Q: What does r2SCAN give for AuPbBi intermetallic in #216?
A: The highest zone-centre vibration of the computed cell is 95.39 cm⁻¹.

Q: What does LDA give for the cadmium scandium indium oxide Cd<sub>2</sub>ScIn<sub>3</sub>O<sub>8</sub> in #166?
A: The volume is 13.3 Å³ per atom.